compound  space group  case  theory  remark  result
reaction 2 Al(CH3)3(g) + 5 MoO2I2(g) → Mo(s) + 4 MoOI2(g) + 2 AlI(g) + 6 CO(g) + 9 H2(g)  -  -  r²SCAN+rVV10//rev-vdW-DF2  this method missed its lab check, putting depositions too far uphill  electronic reaction energy 21.03 eV; reaction free energy with each gas at 1 bar (200 °C) 10.16 eV; reaction free energy with each gas at 1 bar (300 °C) 8.29 eV; reaction free energy with each gas at 1 bar (400 °C) 6.40 eV
monoclinic hafnium oxide  -  -  PBEsol (partly with r²SCAN force constants) + 3- and 4-phonon and isotope scattering  not checked against measurements; the host's anharmonic force constants fit less well than usual  mean phonon scattering rate at 300 K (1.5 THz) 40 ns⁻¹; mean phonon scattering rate at 300 K (2 THz) 60 ns⁻¹; mean phonon scattering rate at 300 K (3 THz) 120 ns⁻¹; mean phonon scattering rate at 300 K (4 THz) 180 ns⁻¹; mean phonon scattering rate at 300 K (6 THz) 320 ns⁻¹; mean phonon scattering rate at 300 K (8 THz) 670 ns⁻¹
the reactant complex of the gas-phase oxidative addition Ru(tmm)(CO)2 + N2H4 → Ru(NH2)2(tmm)(CO)2  -  singlet; tmm: trimethylenemethane  PW6B95-D3(BJ)//ωB97X-D3(BJ)  not checked against measurements  enthalpy at 298 K relative to the separated reactants -118.6 kJ/mol
Ti2N  P42/mnm  interstitial Si  DFT (r2SCAN)  not checked against measurements; a lower, disordered structure isn't counted; it pushes an atom of N off its site  solution energy (against bulk Si) 3.05 eV
GeP3 (germanium triphosphide)  R-3m, rhombohedral  r²SCAN geometry  HSE06 + Boltzmann transport with a constant mean free path  not checked against measurements  transverse orbital magnetoresistance Δρ/ρ (averaged over three axes, with field times mean free path at 100 T nm) 0.63 %; transverse orbital magnetoresistance Δρ/ρ (averaged over three axes, with field times mean free path at 1000 T nm) 23 %; longitudinal orbital magnetoresistance Δρ/ρ (averaged over three axes, with field times mean free path at 100 T nm) 0.35 %; longitudinal orbital magnetoresistance Δρ/ρ (averaged over three axes, with field times mean free path at 1000 T nm) 14 %
gas-phase ligand exchange Al(CH3CH(CH3)O)(CH3)2 + Si2H6 → AlH(CH3)2 + CH3CH(CH3)OSiH2SiH3  -  -  PBE0-D3(BJ)//ωB97X-D3(BJ)  not checked against measurements  reaction enthalpy at 298 K 62.4 kJ/mol
cubic zinc selenide  -  Sb atom occupying a Zn lattice site (Sb_Zn), chemical potentials referenced to the elemental phases  hybrid DFT (HSE06)  not checked against measurements  formation energy with Fermi level in mid gap 3.00 eV; most stable charge with Fermi level in mid gap 1 e; formation energy with Fermi level at valence band top (charge +2) 1.41 eV; formation energy with Fermi level at valence band top (charge +1) 1.78 eV; formation energy with Fermi level at valence band top (charge 0) 3.64 eV
rutile germanium dioxide  -  Ge-site vacancy (V_Ge), charge -1, spin 1/2, about Cs symmetry, nucleus: Ge with 6 O at 1.85 to 1.93 Å, 2.7 Å from the atom with the most spin  r²SCAN on HSE06 geometries  the state is in doubt  quadrupole coupling eQVzz/h of ⁷³Ge 11.4 MHz; net spin on the atom (in its Voronoi cell) -0.001 electrons
InGaZnO4 (IGZO)  P2/m, monoclinic  Hg atom occupying a Ga lattice site (Hg_Ga), row-ordered Ga/Zn, charge state 0, S = 1/2, approximate Cs symmetry  r²SCAN on HSE06 geometries  -  net spin on all the Ga atoms -0.01 electrons; net spin on all the Hg atoms 0.18 electrons; net spin on all the In atoms 0.00 electrons; net spin on all the O atoms 0.81 electrons; net spin on all the Zn atoms 0.02 electrons
one K atom on free-standing pristine hexagonal bilayer SiO2  -  -  rev-vdW-DF2 on r²SCAN+rVV10 geometries  not checked against measurements  barrier to pass through the sheet from where it lands 1.17 eV
β-silicon carbide  -  Zn atom occupying a C lattice site (Zn_C)  hybrid DFT (HSE06)  -  zero phonon line (electron capture at charge +2) 1.29 eV; relaxation energy (electron capture at charge +2) 0.46 eV; mean phonon energy (electron capture at charge +2) 70 meV; lower bound on the Huang Rhys factor (electron capture at charge +2) 6.6; classical barrier to nonradiative capture (electron capture at charge +2) 0.37 eV; emission peak if radiative (electron capture at charge +2) 0.82 eV
Ni(EtCp)2 adsorbed on Ni/Si-terminated NiSi(111)  -  -  rev-vdW-DF2  -  zero-point energy change on adsorption 0.04 eV; net Bader charge on the adsorbate -0.92 e; work function change on adsorption (one adsorbate per 1.54 nm²) -0.60 eV; highest harmonic wavenumber of the adsorbate 3152 cm-1